Computed values

According to DFT (PBEsol), Al₅As₃Sb₂ (space group Imm2) has a bulk modulus of 63 GPa.

At the SCAN0 level, Be₂Ge₂PBiAs₂ (space group C2) shows a volume of 20.4 Å³/atom.

At the DSH level, Mg₂CdHg₄S₇ (space group R3m) (biaxial ε_∥ = +1.5%, (0001) plane) shows a calculated band gap of 1.40 eV.

According to DFT (r2SCAN), WCu₃ (space group Pmm2) (at the lattice parameters of WAl₃) has a mean distance to the nearest neighbour of 2.736 Å and a mean distance from the Cu site to its 12 nearest neighbours of 2.781 Å.

According to hybrid DFT (HSE06), Al (space group P6/mmm) (remark: without LO-TO splitting) has a highest zone-center phonon of 321 cm-1.

At the DFT (PBEsol) level, Y₂VBiO₈ (space group I4̄m2) shows a calculated band gap of 1.76 eV.

At the DFT (r2SCAN) level, Ni2Ga2Al (space group P-3m1) (-1% biaxial strain in the (0001) plane) (remark: without LO-TO splitting) shows a highest zone-center phonon of 376 cm-1.

At the HSE06+D3(BJ) level, BiTeS₂ (space group C2) (remark: doubtful) shows a hole mass (harmonic mean over directions) of 0.544 m_e.

According to DFT (r2SCAN), TiNiAl2 (space group P4/mmm) has a density of states within about 0.2 eV of the Fermi level of 0.455 states/eV per atom, a mean Fermi velocity of 4.170 10⁵ m/s, a Drude plasma energy (mean over directions) of 4.316 eV, a Drude plasma energy (in the basal plane) of 4.165 eV, a Drude plasma energy (along c) of 4.605 eV and a resistivity times mean free path, ρλ (mean over directions) of 13.39 10⁻¹⁶ Ω m².

At the M05 level, Cu2TeBr6 (space group R-3) (-1.2% uniaxial strain along [1-100]) shows a calculated smallest direct gap of 3.648 eV.

According to r2SCAN+D3(BJ), In₃GaTe₂SeS (space group Cm) has a lattice constant a of 17.91 Å, a lattice constant b of 4.061 Å, a lattice constant c of 7.021 Å, a density of 5.158 g/cm³, a mean distance to the nearest neighbour of 2.595 Å and a β of the conventional cell of 100.2 °.

According to PET-MAD-S 1.6 (machine-learned potential), HgPdAu₆ (space group I4/mmm) has a lowest optical phonon at the zone centre (negative if imaginary) of 48.36 cm⁻¹.

According to DFT (PBEsol), KTlCu₄Nb₂S₈ (space group Pm) has a lattice constant a of 5.458 Å, a lattice constant b of 7.308 Å, a lattice constant c of 9.376 Å, a density of 4.338 g/cm³, a mean distance to the nearest neighbour of 2.403 Å and a β of the conventional cell of 105.8 °.

At the DFT-LDA level, Pd₂AlGaTe₈ (space group P1̄) (remark: doubtful: it includes the strain energy of another functional's geometry) shows an energy of mixing from PdAlTe4 and PdGaTe4 in the C2/m structure of 1.060 meV/atom.

At the DFT (PBEsol) level, V₂TiSiC₄ (space group P3m1) shows a density of states within about 0.2 eV of the Fermi level of 0.519 states/eV per atom, a shear modulus (Hill average) of 68.46 GPa, a Young's modulus (Hill average) of 184.6 GPa, an elastic constant C11 of 321.1 GPa, an elastic constant C12 of 141.0 GPa and an elastic constant C13 of 146.8 GPa.

At the PBEsol+SOC level, PdRuF6 (space group R-3) (-1% biaxial strain in the (0001) plane) (remark: doubtful: a missing or small moment may come from starting with too little spin, or none) shows a magnetic moment of 0.19 μB/atom.